When monoclinic Ca₄Cd₂As₂BiSb (Cm, monoclinic) is calculated with PBEsol+D3, the electron effective mass m* is 0.09 m₀. We ran r2SCAN meta-GGA on trigonal VWSi₂C₄ (P3m1, trigonal) and found that its mass density is 6.307 g/cm^3, its avg. NN distance rNN is 1.906 angstrom, its lattice constant a is 3.101 angstrom, its unit-cell edge length c is 10.72 angstrom and its mean distance between the vanadium site and the 4 closest atoms is 1.933 angstrom.